rev-vdW-DF2 predicts that a single Ga adatom on θ-TaN(0001) carrying a complete NH layer on the next N sites (remark: the same calculation in r2SCAN+rVV10 missed its lab check on barriers; an idealized termination) has an activation energy for adatom hopping along the easiest direction of 0.123 eV.
r²SCAN+rVV10 predicts that Sc-substituted polar orthorhombic HfO2 with Sc on 6.25% of cation sites and 1.56% of the O sites vacant to compensate it ((001) film at +3% biaxial strain, one quasi-random Hf30Sc2O63 cell, uniform polarization reversal with oxygen crossing the cation planes, through Pbcm) (remark: not checked against measurements) has a ΔEsw (switching barrier) of 171.4 meV per formula unit, an energy of the polarization-reversed state with respect to the starting state, for a fixed dopant arrangement of 2.4 meV per formula unit and a c-axis spontaneous polarization, half the polarization change on switching of 72.3 μC cm⁻².
RPBE ΔSCF on r²SCAN+rVV10 geometries predicts that a surface W atom (bonded to 10 W, and to Cl and Al of the adsorbate; 0.1 Å above the adsorbate-free surface's top heavy atom) beside the adsorbed product of the step AlCl3 → AlCl2* + Cl* on W(110) (clean surface) (coverage 0.88 per nm²) (remark: its lab check passed, but had no case like this; the product may have lower forms) has a W 4f7/2 binding energy (referenced to the Fermi level, calibrated to one measured line) of 31.35 eV and a W 4f7/2 relative binding energy (substrate line set to zero) of -0.04 eV.
r²SCAN+rVV10 predicts that WF6 adsorbed on H-terminated diamond(111) (one H per surface C) (coverage 1.14 per nm², intact) (remark: the gap nearly closes, so it's sensitive to the cell and method) has a shortest non-bonded adsorbate W to surface H distance of 3.56 Å and a largest change in W-F bond length on adsorption of 0.025 Å.
PBEsol predicts that zinc blende ZnO co-doped with 4.17% Li and 4.17% Sc on the cation sites (stress-free, one quasi-random Zn44Li2Sc2O48 cell) (remark: not checked against measurements) has an a of 4.552 Å.
PBEsol ΔSCF on r²SCAN+rVV10 geometries gives a C atom (bonded to 2 H, C and Zn, and to Zr of the surface) of intact adsorbed ZnEt2 on hydroxylated (-111) surface of monoclinic ZrO2 with 4.5 bridging OH groups per nm² (coverage 0.75 per nm²) (remark: its lab check passed, but had no case like this; a bond of the surface opens) a C 1s core-level binding energy (CLBE, from the surface's pre-adsorption vacuum level, aligned to one measured peak) of 288.38 eV.
r²SCAN+rVV10 gives a monolayer of NbOI2-type NbOFCl (Cl and F on alternate bridges, with the metals paired across Cl) (relaxed from a polar start) (remark: not checked against measurements; another form is lower than the polar one) a unit-cell length along the metal–oxygen chain direction of 3.855 Å, a lattice parameter along the halogen-bridged axis of 6.227 Å, a vertical centre-to-centre distance between the highest and lowest atoms of 3.90 Å, a metal dimerization Δ = d_long − d_short of the M–M distances across the halogen bridges of 0.407 Å, an in-plane polarization P_2D of 138 pC/m and a Z_eff per metal atom over its polar displacement of 9.9 e.
r²SCAN+rVV10 gives non-polar orthorhombic (Pbcn) HfO2 with N on 1.56% of the anion sites and F on 1.56% of the anion sites (stress-free, Hf32O62NF cell) a mean Bader charge on Hf atoms of 2.73 e, a mean Bader charge on O atoms of -1.37 e, a mean Bader charge on N atoms of -1.71 e and a mean Bader charge on F atoms of -0.83 e.
harmonic transition-state theory on RPBE//rev-vdW-DF2 predicts that Si2H6* dissociation to SiH3SiH2* and H* on C6H6-precovered (1.7 nm⁻²), Si-terminated C54-TiSi2(111) (1.82 nm² cell) (remark: an adsorbed state may be short-lived; it may split as it lands; the reactant is unbound in this method, so this means little) has a log10(k1/s⁻¹), forward step, T = 200 °C of 12.2, a log10(k1/s⁻¹), forward step, T = 300 °C of 12.3 and a log10(k1/s⁻¹), forward step, T = 400 °C of 12.4.
PBEsol + defect scattering theory predicts that an added Zr atom in orthorhombic ZrAl (Cmcm) (having taken the site of one Al, which it pushed off) (remark: not checked against measurements; less reliable, as a host atom has left its site; may depend on the cell's size; another form may be the real one) has a Δρ0,avg/c in the dilute limit of 62.2 μΩ cm per at.%.
r2SCAN gives an O atom (bonded to 4 Ga; 3.44 Å from the defect) at an O vacancy holding two H (charge 0; as two H on metals; the missing O was bonded to 3 Ga; nearest metals Ga at 1.9 Å, Ga at 2.2 Å, Ga at 2.6 Å, Ga at 2.7 Å and Ga at 2.9 Å) in Ga2O3 (amorphous) (remark: not checked against measurements; a learned potential made the glass; with the core hole its sign may differ) an O 1s binding energy shift in the initial-state approximation, relative to the O mean in the pristine film of -0.12 eV and a change in the atom's initial-state O 1s binding energy on introducing the defect of -0.01 eV.
rev-vdW-DF2 gives AlCl3(ads) on Al3Ta(110) (Al-term., 8.6 CH3O/nm² preadsorbed) (1.4 nm² cell) (remark: the surface itself rearranges; the layer rearranges into a lower form than its reference; it may split as it lands) an aluminum–chlorine bond length in the adsorbate of 2.10 Å.
r²SCAN+rVV10 gives the reaction Sn-O + CH3OH → Sn-OCH3 + H-O of one molecule with one Sn-O bond in amorphous phase of SnO2 (at one 1.92 Å bond picked for a low transition state, with the attacked Sn bonded to 6 O, and the leaving O to 2 Sn at an angle of 140° to the bond, with the molecule beside it, before it reacts) (remark: a learned potential made the glass; other bonds change too) an atoms-in-molecules (AIM) charge on the Sn undergoing attack of 2.54 e, a QTAIM charge of the leaving O atom of -1.26 e, a Bader charge q of the O from the incoming molecule of -1.20 e and an AIM charge on the hydrogen atom being transferred of 0.66 e.
LAK with a full core hole on r²SCAN geometries gives an O atom (neighbours Ga at 1.86 Å (which has 4 O), Ga at 1.92 Å (5 O), Zn at 2.09 Å (5 O), Ga at 2.20 Å (6 O)) in a-GaZnO (Ga:Zn = 5:1) (defect-free, quenched sample 3, 1 eV broadening, energy scale calibrated to ZnO's measured peak) (remark: such values missed their lab check; a learned potential made the glass) an O K-edge XANES onset energy at σ = 0.25 Mb of 532.67 eV, a centroid energy of the O K-edge absorption spectrum between 528 and 548 eV of 538.97 eV, an O K-edge XAS peak position (1st of 4 peaks) of 535.0 eV, an absorption peak position E_peak at the O K edge (peak 2 of 4) of 538.5 eV, an energy of the 3rd of 4 peaks in the O K-edge XAS spectrum of 539.8 eV and an E_peak (O K-edge XAS, peak 4 of 4) of 547.0 eV.
rev-vdW-DF2 gives the band of the Si-H stretch of SiH bonded to three Si (2 modes per cell) beside the reacting site before the step SiH2Cl2(g) → SiH2Cl* + Cl* (at two bonded surface atoms (bare Si and bare Si)) on otherwise H-covered Si(110) (1.3 nm² cell) (remark: not checked against measurements) an IIR per cell (E ⊥ surface) of 17 km/mol.
binary-encounter-Bethe (BEB) theory on G0W0 levels//ωB97X-D3(BJ) predicts that gaseous GaH2Cl (name: chlorodihydridogallium) (remark: not checked against measurements) has a total electron-impact ionization cross section Q_ion(12 eV) of 0.0998 Å², a total electron-impact ionization cross section Q_ion(15 eV) of 1.17 Å², a total electron-impact ionization cross section Q_ion(20 eV) of 3.01 Å², a total electron-impact ionization cross section Q_ion(30 eV) of 5.30 Å², a total electron-impact ionization cross section Q_ion(50 eV) of 7.01 Å² and a total electron-impact ionization cross section Q_ion(70 eV) of 7.29 Å².